Task: estimate the DD-PBE0 on HSE06 geometries result for the Zr–Li complex (Zr_{Ga}–Li_{Ga}) in monoclinic gallia (charge +1, spin 1, on the Ga site with 4 O at a mean 1.84 Å and the Ga site with 6 O at a mean 2.00 Å, about C1 symmetry, nucleus: Li with 4 O at 1.82 to 1.95 Å, part of the defect, 1.95 Å from the atom with the most spin).
Answer: isotropic ⁷Li hyperfine coupling a -3.17 MHz, axial ⁷Li hyperfine coupling b (A∥ = a + 2b) -1.61 MHz, quadrupole coupling eQVzz/h of ⁷Li 0.17 MHz and net spin on the atom (in its Voronoi cell) -0.004 electrons

Task: estimate the transition-state theory on r2SCAN+rVV10 result for the reaction Si-C + H2S → Si-SH + H-C of one molecule with one Si-C bond in Si42C10O64 model of amorphous silicon oxycarbide containing 9 at.% carbon and no hydrogen (at a 1.93 Å scissile bond chosen as representative, where the attacked silicon has 2 O and 2 C ligands and the leaving carbon binds 4 Si, its other bonds at 108°, 111° and 127° to this one) (remark: not checked against measurements; the glass is a bond-switching model; may be several orders of magnitude too high; rough, as the saddle's unstable mode wasn't resolved; no tunnelling or back reaction).
Answer: log10 of the rate constant in s⁻¹ (once the molecule is beside the bond, 25 °C) -48.2 and log10 of the rate per bond in s⁻¹ (in equilibrium with the gas at 1 bar, 25 °C) -48.5

Task: estimate the optB88-vdW//rev-vdW-DF2 result for the reaction Al(acac)Cl* → AlCl* + acac* on Al-terminated Ni2Al3(10-11) (acac: acetylacetonate) (remark: this method puts whole depositions too far uphill).
Answer: reaction energy (each species adsorbed separately) 0.26 eV

Q: What does r2SCAN+rVV10 give for the ligand transfer F* + NbCl5 → Cl* + NbFCl4, which hands Cl to a top Hf atom (originally bonded to 5 F and 3 O) on fluorinated m-HfO2(-111) with 18.3 F/nm² (1.31 nm² supercell) (remark: not checked against measurements; the product has a lower form; the starting site has a lower form; the surface is metastable, as it has a lower form)?
A: The reaction energy (from the most strongly bound state found to the separated products) is 1.76 eV.